Simulation summary

low-density a-InGaZnO₄ (ρ = 4.75 g/cm³), Ga atom (neighbours O at 1.83, 1.85, 1.85 and 1.85 Å; nearest metal Zn at 2.89 Å), defect-free, quenched sample 2
functional: LAK ΔSCF on r2SCAN geometries
remark: not checked against measurements; a learned potential made the glass
gallium 2p core-level binding energy minus its mean value in the film without defects: -0.13 eV

amorphous form of Ga₂O₃, Ga atom (with a share of the trapped electrons; neighbours O at 1.88, 1.98 and 2.04 Å; nearest metal Ga at 2.63 Å; 1.52 Å from the defect) at an O vacancy (charge 0; the missing O was bonded to 3 Ga; nearest metals Ga at 1.5 Å, Ga at 1.6 Å, Ga at 2.5 Å, Ga at 3.3 Å and Ga at 3.3 Å)
functional: LAK ΔSCF on r2SCAN geometries
remark: not checked against measurements; a learned potential made the glass
gallium 2p core-level binding energy minus its mean value in the film without defects: -0.43 eV

gallium arsenide, hafnium at the gallium position, charge +1, atom: Ga with 4 As at 2.44 to 2.48 Å, 4.1 Å from the defect
functional: HSE06 ΔSCF on r2SCAN geometries
remark: such values missed their lab check, which had only other elements; one k-point can split like atoms by about 0.3 eV
binding-energy shift of the Ga 2p photoemission peak from its position in the defect-free material: 0.28 eV